Formula & Symmetry & Case & Functional & Local spin population from Voronoi analysis [electrons] \\
\hline
β-Si3N4 & P63/m & interstitial Rh, charge 0, spin 1/2, about C1 symmetry, nucleus: Rh with 4 N at 2.38 to 2.58 Å and 2 Si at 2.52 to 2.72 Å, part of the defect and with the most spin & r²SCAN on HSE06 geometries & 0.866 \\